HSE06+D3 gives Bi2O8Se2 (P21/c) a computed minimum direct energy gap of 4.32 eV, a computed E_g (with SOC) of 3.49 eV, a calculated density of 6.86 g/cm³ and an energy relative to competing phases of 65 meV/atom.